{"formula": "TiIn2", "sg": "I4/mmm", "xc": "r²SCAN", "mean magnitude of the group velocity on the Fermi surface [10⁵ m/s]": 4.091}
{"formula": "α-lithium nitride", "case": "uniaxially strained by -0.5% along [0001]", "xc": "HSE06@PBE", "theoretical electronic band gap [eV]": 2.11, "lab value": "unstrained Li3N (P6/mmm): band gap 2.2 eV (300 K)"}
{"formula": "NbTaK2O6", "sg": "R3m, #160", "case": "+0.75% (0001) biaxial strain", "xc": "GGA-PBE", "remark": "doubtful", "m_h* (harmonic average over directions) [m_e]": 1.655}
{"formula": "Ga2AlN2As", "sg": "I-4m2, #119", "xc": "PBE+D3(BJ)", "volume per atom [A^3/atom]": 14.3}
{"formula": "Ga3AlP4", "sg": "P3m1", "xc": "GLLB-SC", "average electron effective mass [m_e]": 0.31}
{"formula": "GaSe", "case": "sheet, on the lattice of GaTe", "xc": "HSE", "electron affinity (EA) [eV]": 5.09}
{"formula": "rock-salt titanium carbide", "sg": "Fm-3m, #225", "xc": "GGA-PBE", "Hill-averaged Poisson ratio": 0.209, "polycrystalline P-wave velocity [km s⁻¹]": 10.07, "S-wave velocity of the polycrystalline material [km s⁻¹]": 6.110, "Debye temperature Θ_D from the average sound velocity [K]": 926.8, "lab value": "Poisson's ratio 0.191, longitudinal speed of sound 10.03 km/s (298 K), transverse speed of sound 6.1 km/s (ceramic, 96% dense, pulse-echo ultrasonic), Debye temperature 845 K (calorimetric)"}
{"formula": "Sn3SeTe2", "sg": "C2/m", "case": "+0.8% uniaxial strain along [010]", "xc": "r²SCAN", "longest Sn bond length in the first coordination shell [Å]": 3.214, "average Poisson strain [%]": -0.230}
{"formula": "NbSnS3Se", "sg": "P3m1", "xc": "PBE+D3(BJ)", "volume per atom [A^3/atom]": 21.4}
{"formula": "Ti3SrBa2O9", "sg": "P4/mmm, #123", "case": "uniaxially strained by +1% along [001]", "xc": "GGA-PBE", "average Poisson strain [%]": -0.252}
{"formula": "VTaTi2Si4", "sg": "Pmm2, #25", "xc": "SevenNet-0 (machine-learned potential)", "remark": "doubtful: it relaxed to a cell whose proportions differ from the given one's by over 8%; without LO-TO splitting", "highest Γ-point phonon frequency [cm^-1]": 421}
{"formula": "ordered Ge2.5Si0.5N4", "sg": "I-4, #82", "case": "-4.5% (100) biaxial strain", "xc": "PET-OMAD-S+D3(BJ) (machine-learned potential)", "energy difference ΔE with respect to the unstrained lattice [meV atom⁻¹]": 29.78, "average in-plane stress (σ_xx + σ_yy)/2 (tensile > 0) [GPa]": -8.968}
{"formula": "HfZrO4", "sg": "Cmmm", "case": "+1.6% uniaxial strain along [001]", "xc": "GGA-PBEsol", "energy difference ΔE with respect to the unstrained lattice [meV atom⁻¹]": 3.519, "uniaxial tensile stress (negative in compression) [GPa]": 5.756}
{"formula": "tetragonal titanium hydride", "case": "-1% (110) biaxial strain", "xc": "GGA-PBEsol", "lowest Γ-point phonon frequency excluding acoustic modes (imaginary reported as negative) [cm^-1]": 1146}
{"formula": "delta1-molybdenum mononitride", "case": "uniaxially strained by -1% along [1-100]", "xc": "GGA-PBEsol", "DOS near E_F (about ±0.2 eV) [states/eV per atom]": 0.530, "mean magnitude of the group velocity on the Fermi surface [10⁵ m/s]": 6.442, "energy difference ΔE with respect to the unstrained lattice [meV atom⁻¹]": 1.756, "uniaxial tensile stress (negative in compression) [GPa]": -5.671}
{"formula": "löllingite-type ruthenium diarsenide", "xc": "GGA-PBEsol", "Debye temperature Θ_D from the average sound velocity [K]": 478.7}